* monoclinic La2LuAlO6 (space group C2/m), under uniaxial strain of +1.6% in the [001] direction: r²SCAN longest distance from O to its first shell of neighbours 2.402 Å, mean transverse strain -0.503 %
* triclinic In2PO5 (space group P-1), (001) plane strained biaxially by -1%: GGA-PBEsol longest distance from O to its first shell of neighbours 2.253 Å, strain normal to the (001) plane 0.767 %
* monoclinic InScO3 (space group C2/m), P = 5 GPa: GGA-PBEsol longest distance from O to its first shell of neighbours 2.403 Å, change in volume -3.030 %
* orthorhombic SiGe3O8 (space group Immm), (001) plane strained biaxially by -2%: GGA-PBE longest distance from O to its first shell of neighbours 1.962 Å, strain normal to the (001) plane 0.601 %
* TaNb3O8 (space group Pmmm), -1% biaxial strain in the (010) plane: GGA-PBE longest distance from O to its first shell of neighbours 2.084 Å, strain normal to the (010) plane 0.410 %
* monoclinic HfSi3O8 (space group P2), (001) plane strained biaxially by -0.75%: GGA-PBE longest distance from O to its first shell of neighbours 2.025 Å, strain normal to the (001) plane 0.480 %
* orthorhombic TaNbO5 (space group Immm), P = 3 GPa: GGA-PBE longest distance from O to its first shell of neighbours 2.195 Å, change in volume -1.401 %
* monoclinic HfZrTi2O8 (space group Pm), under uniaxial strain of +1.5% in the [010] direction: GGA-PBEsol longest distance from O to its first shell of neighbours 2.298 Å, mean transverse strain -0.320 %
* orthorhombic Na2TaNbO6 (space group Pmm2): r²SCAN longest distance from O to its first shell of neighbours 2.121 Å
* orthorhombic CaZn3O4 (space group Amm2), (010) plane strained biaxially by -2%: r²SCAN longest distance from O to its first shell of neighbours 2.242 Å, strain normal to the (010) plane 2.250 %
* orthorhombic Ti2N2O (space group Cmc21), (010) plane strained biaxially by -1.5%: GGA-PBEsol longest distance from O to its first shell of neighbours 1.804 Å, strain normal to the (010) plane 2.032 %
* orthorhombic sodium metasilicate (space group Cmc21), (010) plane strained biaxially by +2%: GGA-PBEsol longest distance from O to its first shell of neighbours 1.697 Å, strain normal to the (010) plane -1.639 %
* WMoO6 (space group Cmmm), at 5 GPa: r²SCAN longest distance from O to its first shell of neighbours 1.895 Å, change in volume -2.590 %
* ScNbO4 (space group Pmn21), -2% uniaxial strain along [001]: GGA-PBEsol longest distance from O to its first shell of neighbours 2.132 Å, mean transverse strain 0.526 %
* SiO2 (space group C2/c), -1.6% biaxial strain in the (010) plane: GGA-PBE longest distance from O to its first shell of neighbours 1.639 Å, strain normal to the (010) plane -0.582 %
* brookite TiO2 (space group Pbca): GGA-PBEsol longest distance from O to its first shell of neighbours 2.056 Å
* orthorhombic SrCaTi2O6 (space group Cmcm): GGA-PBE longest distance from O to its first shell of neighbours 1.987 Å
* HfNbTi2O8 (space group Pmmm), -1% biaxial strain in the (001) plane: r²SCAN longest distance from O to its first shell of neighbours 2.052 Å, strain normal to the (001) plane 0.467 %